Crystal; Symmetry; Method; Remark; Heat of formation [eV/atom]
BaZnBiH; P3m1; RPA@r²SCAN; -; -0.69
ordered LiBaP0.5As0.5; P-6m2; HSE06 hybrid DFT; doubtful: it includes the strain energy of another functional's geometry; -1.09
Hf2N2AtBr; C2/c; optB88-vdW; doubtful: it includes the strain energy of another functional's geometry; -1.86
AgF2H; P63/mmc; DFT-LDA; doubtful: it includes the strain energy of another functional's geometry; -1.40